First-principles data

MgSn3O4 (space group C2/m), sheet, 1 layer | HSE06+D3 | calculated electronic band gap 3.13 eV